DFT results

Compound; Symmetry; System; Method; Volume per atom [Å^3/atom]
orthorhombic ordered Ge0.75Si0.25; Pmn21, No. 31; [001] axis strained uniaxially by -0.75%; Tersoff (force field); 22
monoclinic Ge1 Hf1 Si1 Zr1; Pm, No. 6; -; DFT (r2SCAN); 18